- Sc8C3O3N in R-3m: r2SCAN electrons per atom (filled shells, Sc 3d) 1.6, band centre from the Fermi level (filled shells, Sc 3d) -3.16 eV, electrons per atom (filled shells, C 2p) 3.5, band centre from the Fermi level (filled shells, C 2p) -2.35 eV, electrons per atom (filled shells, O 2p) 5.0, band centre from the Fermi level (filled shells, O 2p) -5.81 eV
- Sc5ZrIn2 in Pbam: r2SCAN electrons per atom (filled shells, In 5p) 2.8, band centre from the Fermi level (filled shells, In 5p) -2.05 eV
- Mg3Zn8Sn in P3m1: r2SCAN electrons per atom (filled shells, Zn 3d) 10, band centre from the Fermi level (filled shells, Zn 3d) -7.98 eV, electrons per atom (filled shells, Sn 5s) 1.9, band centre from the Fermi level (filled shells, Sn 5s) -7.51 eV, electrons per atom (filled shells, Sn 5p) 3.7, band centre from the Fermi level (filled shells, Sn 5p) -3.87 eV
- Nd2MgSnO6 in P21/c: r2SCAN electrons per atom (filled shells, O 2p) 5.1, band centre from the valence band top (filled shells, O 2p) -1.48 eV